orthorhombic BaSnSeS<sub>2</sub> [Pnma] was studied in HSE06+D3, where its computed band gap equals 1.05 eV.

K2SeS4 [P41212] was studied in HSE06, where its computed band gap equals 2.32 eV.

Within HSE06, monoclinic Li<sub>3</sub>ScTiV<sub>3</sub>Co<sub>5</sub>Ge<sub>5</sub> [Cm] is found to have a computed band gap of 1.37 eV.

Within HSE06, rhombohedral Pb<sub>10</sub>Hf<sub>3</sub>Sn<sub>7</sub>O<sub>30</sub> [R3] is found to have a computed band gap of 3.90 eV.